{"formula": "In3AlAs4", "sg": "P-43m", "case": "interstitial Mg, an ordered alloy", "xc": "HSE", "nearest-neighbour Mg–As distance, charge state +2 [Å]": 2.59}